Computed values

| Compound | Space group | Method | Result |
|---|---|---|---|
| Al₂Ga₂Sr₂TeS₇ | Cm | GGA-PBEsol | low-frequency dielectric constant 10.0 |
| In₅PSb₄ | R3m | PET-OMat-S (machine-learned potential) | E_f -0.10 eV per atom |